* La6AgSe5 in C2/m, No. 12: r2SCAN+rVV10 wavelength of the reflectance dip 520 nm, minimum reflectance of the dip 15 %
* WMoCr4 in F-43m, No. 216: r2SCAN meta-GGA PDOS(E_F) of tungsten 5d orbitals per eV per atom of W 1.43, PDOS(E_F) of molybdenum 4d orbitals per eV per atom of Mo 1.61, PDOS(E_F) of chromium 3d orbitals per eV per atom of Cr 1.15
* NdBiO4 in P2/c, No. 13: r2SCAN meta-GGA electron band mass 0.45 mₑ
* AuScGeS3 in Cmcm, No. 63: r2SCAN meta-GGA energy separation between the two highest valence bands 0.61 eV
* BaAmO3 in C2/c: r2SCAN meta-GGA effective electron mass along a* 2.7 mₑ, electron effective mass along c 4.1 mₑ, electron effective mass along the b axis 4.2 mₑ
* La3Ni2Cu9 in Immm, No. 71: r2SCAN meta-GGA elastic tensor component C44 27.0 GPa, elastic tensor component C55 36.6 GPa, elastic tensor component C66 34.7 GPa
* LaFeRhP2 in I-4m2, No. 119: r2SCAN meta-GGA EFG tensor eigenvalue V_zz for Rh 3.28 ×10²¹ V/m², EFG asymmetry (Rh) 0.23, EFG tensor eigenvalue V_zz for P 2.13 ×10²¹ V/m², EFG asymmetry (P) 0.55
* PrCuPb in P63/mmc: r2SCAN meta-GGA absorption cross section per particle volume (C_abs/V) for a small sphere immersed in water, 400 to 700 nm 16 μm²/μm³, absorption cross section per particle volume (C_abs/V) for a small sphere immersed in water, 700 to 1350 nm 4.9 μm²/μm³
* Tl2CaO2 in R-3m, No. 166: r2SCAN+rVV10 electron band mass 0.79 mₑ
* brownmillerite Ca2FeAlO5: r2SCAN+U hole effective mass along the c axis 0.40 mₑ, effective hole mass parallel to b 0.57 mₑ
* IrIn3 in P42/mnm, No. 136: r2SCAN meta-GGA mean Bader effective charge Q_B of Ir -1.22 e, mean Bader effective charge Q_B of In 0.41 e
* CsBrF6 in R-3, No. 148: r2SCAN shifted to the HSE06 gap threshold energy for direct absorption of 1 per micrometer 5.26 eV, theoretical onset–gap separation (E_onset − E_gap) 0.00 eV, threshold energy for direct absorption of 10 per micrometer 5.28 eV, linear absorption coefficient (direct transitions, 589 nm) 0.00 per μm, ideal solar cell efficiency η (thickness L = 0.5 μm, direct absorption) 0.0 %